Simulation summary

Au1 Pd2 (space group Cmcm) by DFT-PBEsol → cell length a 3.932 Å, b-axis lattice constant 11.87 Å, length of lattice vector c 3.940 Å, density ρ 14.80 g/cc, mean nearest-neighbor separation 2.775 Å, shortest interatomic distance 2.772 Å